First-principles data

CH3NCH2* dissociation to CH3NCH* + H* on the (110) face of the γ phase of TiAl, Al-terminated by rev-vdW-DF2 → length of the breaking C-H bond in the transition state 1.67 Å, ν_imag of the transition state (magnitude, slab frozen) 784 cm-1, net Bader charge of the adsorbate at the transition state -2.10 e, ZPE difference between transition state and initial state -0.16 eV